First-principles data

crystal & space group & case & method & remark & result \\
\hline
Al3Pu2Ge & R-3m & - & r²SCAN & - & B0 80 GPa \\
Li2PrGe2 & I4/mmm & - & r²SCAN & - & density 4.99 g/cc; decomposition energy (negative if stable) 8 meV/atom; density of states at the Fermi level 0.24 per eV per atom \\
ZnIrHf & Pnma & - & r²SCAN & - & majority-minus-minority spin polarisation of the current 0.00 %; smallest unscreened plasma frequency for any polarisation direction 2.28 eV; ωp (maximum over directions) 5.01 eV; product of bulk resistivity and electron mean free path 19.3 10⁻¹⁶ Ω m²; best-axis resistivity scaling figure of merit ρ0 × λ 10.8 10⁻¹⁶ Ω m²; ρλ figure of merit along the least favorable axis 45.5 10⁻¹⁶ Ω m² \\
ZnKP & P63/mmc & - & r²SCAN & - & density 3.10 g/cc; decomposition energy (negative if stable) -105 meV/atom; cohesive energy 2.50 eV/atom \\
Hf3C2 & Fddd & - & r²SCAN & - & atomic volume 14.9 Å3/atom \\
InCa2PN4 & Pmn21 & - & a calculation of effective masses (r2SCAN on HSE06's structure, without spin-orbit coupling) & - & VB1–VB2 splitting at the VBM 0.45 eV \\
Hg2CdZnS4 & I-4 & - & HSE06+D3 & - & computed band gap 1.51 eV \\
MoZrO5 & C2/c & - & HSE06 & - & computed direct gap Eg^dir 3.68 eV; density 3.63 g/cc; decomposition energy (negative if stable) 80 meV/atom \\
ZrOTe & P4/nmm & - & HSE06+D3 & - & ΔHf -2.34 eV/atom \\
Au2O7Se2 & Pba2 & - & r2SCAN+rVV10 & - & modulus of rigidity 17 GPa; tensile modulus 46 GPa \\
Sn2GeSi & I-42d & - & r2SCAN, harmonic & - & lowest zone-centre optical mode frequency calculated with r2SCAN (negative if imaginary) 63 cm⁻¹; highest Γ-point phonon frequency without LO-TO splitting (r2SCAN) 343 cm⁻¹; lowest wavenumber of the cell-doubling phonons calculated with r2SCAN (negative if imaginary) 50 cm⁻¹; frequency of the leading phonon instability in r²SCAN (negative, 0 if no mode is unstable) 0 cm⁻¹; ω_max (r2SCAN) 345 cm⁻¹; first moment of the normalized r2SCAN phonon density of states 184 cm⁻¹ \\
Ca3TeO6 & P21/c & - & HSEsol & - & computed band gap 5.67 eV \\
AlIn2N3 & I-4m2 & - & r2SCAN+rVV10 & - & atomic volume 13.6 Å3/atom \\
La31Y & Pm-3m & - & r²SCAN & - & magnetic moment 0.00 μB/atom \\
TlSmS2 & R-3m & - & r²SCAN & - & atomic volume 27.4 Å3/atom \\
AlInSe3 & P61 & - & the study of doping limits (r2SCAN+rVV10, against HSE06's band edges) & - & CBM energy minus n-type Fermi-level pinning energy 0.16 eV; EF − EV at the p-type doping limit 0.48 eV \\
CaAs2S2F4 & I4/mmm & - & r²SCAN & - & ΔHf -1.83 eV/atom \\
GdFeO3-type RuSrO3 & - & - & r²SCAN & - & particle elongation (Gibbs–Wulff construction) 1.07; flatness of the equilibrium crystal shape 1.03; fraction of the Wulff shape covered by the predominant {hkl} family 24.6 %; area-averaged γ of the equilibrium crystal shape (ECS) 1.34 J/m^2; energy of formation for a particle 5 nanometres in size -1.924 eV/atom; equilibrium crystal shape (ECS) sphericity Ψ 0.95 \\
CrInO3 & Pnma & - & HSE06 & - & computed band gap 3.08 eV \\
BeCd4Mg11Te16(110) slab & I-42m & - & r²SCAN & - & E_surf 0.34 J/m^2 \\
K8Ag8Bi7ScCl40 & P-1 & (112) surface & r²SCAN & - & E_surf 0.12 J/m^2 \\
Hg4SeS3 & P3121 & - & r²SCAN & - & computed band gap 1.77 eV \\
W2N3 & Cm & anion: N & r²SCAN & - & ΔE_rxn for hydrolytic decomposition yielding NH3 -0.86 eV per H₂O \\
Ag3SbSe2S2(001) slab & C2 & atoms: as cut & r2SCAN+rVV10 & - & ionization potential (semilocal DFT) 4.86 eV; E_vac − E_CBM (semilocal DFT) 4.34 eV \\
Pr2Sn2O7 & Fd-3m & - & HSE06 & without spin-orbit coupling & smallest HSE06 direct gap between the first and second conduction bands near the band edge (up to 5 eV) 1.69 eV \\
T2-Al2MgC2(0001) slab & P-3m1 & - & r2SCAN+rVV10 & - & ionization potential (IP) 4.05 eV \\
Pb31VSe32 & Pm-3m & - & r2SCAN+rVV10 & - & modulus of rigidity 30 GPa; tensile modulus 77 GPa \\
Ni2Sr2Si & R-3m & - & r2SCAN+rVV10 & - & density 4.25 g/cc; decomposition energy (negative if stable) 27 meV/atom; cohesive energy 4.07 eV/atom; density of states at the Fermi level 0.63 per eV per atom \\
VBa4N4 & P-1 & - & r²SCAN & - & electronic contribution to the dielectric constant from r2SCAN 11.94 \\
CaLa2Zn8 & Immm & - & r2SCAN+rVV10 & - & ΔHf -0.31 eV/atom \\
NiTaB & Cmcm & - & r2SCAN+rVV10 & - & B0 279 GPa \\
Bi2SrO4 & C2/m & - & r²SCAN & - & computed direct gap Eg^dir 3.27 eV \\